{"formula": "ordered ZnS0.5Te0.5", "sg": "P3m1, No. 156", "case": "(11-20) face, t_film = 8.1 Å", "xc": "PBE", "remark": "doubtful: it includes the strain energy of another functional's geometry", "surface energy [J/m2]": 0.1}
{"formula": "In2PAs", "sg": "R-3m", "case": "(11-20) surface, 5.9 Å film", "xc": "LDA", "remark": "doubtful: it includes the strain energy of another functional's geometry", "surface energy [J/m2]": 0.9}
{"formula": "TiVO4", "sg": "I-4m2", "case": "(100) surface, 3.8 Å film", "xc": "PBEsol", "remark": "doubtful: it includes the strain energy of another functional's geometry", "surface energy [J/m2]": 0.6}
{"formula": "dibarium stannate (Ba2SnO4)", "sg": "I4/mmm, No. 139", "case": "(001) face, t_film = 6.7 Å", "xc": "PBEsol", "remark": "doubtful: it includes the strain energy of another functional's geometry", "surface energy [J/m2]": 0.6}
{"formula": "elemental tin (Sn)", "sg": "Cmce, No. 64", "case": "(001) face, t_film = 9.7 Å", "xc": "PBE", "surface energy [J/m2]": 0.3, "experimental value": "Sn (phase not stated): mean surface energy = 0.68 J/m² (at melting point)"}
{"formula": "PdSe2", "sg": "Pa-3", "case": "(100) surface, 9.3 Å film", "xc": "PET-OMat-S (machine-learned potential)", "surface energy [J/m2]": 0.2}
{"formula": "ordered Ge0.5Si0.5O2", "sg": "C2221, No. 20", "case": "(110) face, t_film = 10.2 Å", "xc": "PW91", "remark": "doubtful: it includes the strain energy of another functional's geometry", "surface energy [J/m2]": 1.0}
{"formula": "ordered Ga0.8Al0.2P", "sg": "Imm2, No. 44", "case": "(100) face, t_film = 3.9 Å", "xc": "PBEsol", "remark": "doubtful: it includes the strain energy of another functional's geometry", "surface energy [J/m2]": 0.7}
{"formula": "ordered Cd0.5Hg0.5Se", "sg": "P3m1, No. 156", "case": "(11-20) face, t_film = 4.3 Å", "xc": "PBEsol", "surface energy [J/m2]": 0.2}
{"formula": "WP2", "sg": "Cmc21", "case": "(010) surface, 11.1 Å film", "xc": "SevenNet-l3i5 (machine-learned potential)", "surface energy [J/m2]": 0.8}
{"formula": "TaW", "sg": "Cmmm, No. 65", "case": "(100) face, t_film = 8.0 Å", "xc": "PET-OMat-S (machine-learned potential)", "surface energy [J/m2]": 3.3}
{"formula": "BaZnAsF", "sg": "P4/nmm, No. 129", "case": "(100) face, t_film = 8.4 Å", "xc": "LDA", "remark": "doubtful: it includes the strain energy of another functional's geometry", "surface energy [J/m2]": 0.7}
{"formula": "HgGeNAs", "sg": "P3m1, No. 156", "case": "(11-20) face, t_film = 3.9 Å", "xc": "PET-OMat-S (machine-learned potential)", "surface energy [J/m2]": 0.2}
{"formula": "Ba3Sc2O6", "sg": "I4/mmm, No. 139", "case": "(101) face, t_film = 8.1 Å", "xc": "rigid-ion Morse (force field)", "surface energy [J/m2]": 0.9}
{"formula": "face-centered cubic platinum", "case": "(110) face, t_film = 5.6 Å", "xc": "r2SCAN", "remark": "doubtful: it includes the strain energy of another functional's geometry", "surface energy [J/m2]": 2.1, "experimental value": "Pt (Fm-3m): mean surface energy = 2.28 J/m² (at the melting point)"}
{"formula": "trigonal tellurium", "case": "(0001) face, t_film = 9.9 Å", "xc": "r2SCAN", "remark": "doubtful: it includes the strain energy of another functional's geometry", "surface energy [J/m2]": 0.4}
{"formula": "Lu2S3", "sg": "R-3c", "case": "(0001) surface, 6.0 Å film", "xc": "AM05", "remark": "doubtful: it includes the strain energy of another functional's geometry", "surface energy [J/m2]": 1.0}
{"formula": "Au9HgSn2", "sg": "C2, No. 5", "case": "(100) face, t_film = 13.1 Å", "xc": "PET-OMat-S (machine-learned potential)", "surface energy [J/m2]": 0.4}
{"formula": "ordered Zr0.5Ti0.5N", "sg": "P-6m2, No. 187", "case": "(11-20) face, t_film = 9.1 Å", "xc": "PET-MAD-S 1.6 (machine-learned potential)", "surface energy [J/m2]": 2.6}
{"formula": "L10 NiPd", "case": "(110) face, t_film = 5.7 Å", "xc": "PET-OMat-S (machine-learned potential)", "surface energy [J/m2]": 1.8}
{"formula": "CoAg2Cu", "sg": "C2/m", "case": "(010) surface, 4.0 Å film", "xc": "PBEsol", "surface energy [J/m2]": 1.4}
{"formula": "magnesium germanium nitride (MgGeN2)", "sg": "R-3m, No. 166", "case": "(10-10) face, t_film = 4.3 Å", "xc": "PBE+D3", "remark": "doubtful: it includes the strain energy of another functional's geometry", "surface energy [J/m2]": 2.6}
{"formula": "KSbSe2", "sg": "P2/c, No. 13", "case": "(001) face, t_film = 18.8 Å", "xc": "LDA", "remark": "doubtful: it includes the strain energy of another functional's geometry", "surface energy [J/m2]": 0.2}
{"formula": "CaCo2Ge2", "sg": "I4/mmm, No. 139", "case": "(101) face, t_film = 3.7 Å", "xc": "PBE", "surface energy [J/m2]": 1.4}